Simulation summary

Crystal  Space group  System  Theory  Density of states within about 0.2 eV of the Fermi energy [states/eV per atom]  Largest local magnetic moment (spin contribution) [μB]
Ag2Ni3Ba  P6/mmm  at the lattice parameters of BaPt3Ag2  DFT-LDA  1.179  0.035